{"formula": "NaPdInF₆", "sg": "P-31c, no. 163", "xc": "r2SCAN meta-GGA", "energy separation between the spin-up and spin-down valence band maxima [eV]": 0.33, "E_CBM(opposite spin) − E_CBM [eV]": 1.14}
{"formula": "Tl₂HgBr₈", "sg": "C2/m, no. 12", "xc": "HSE06 hybrid DFT", "theoretical electronic band gap [eV]": 2.19}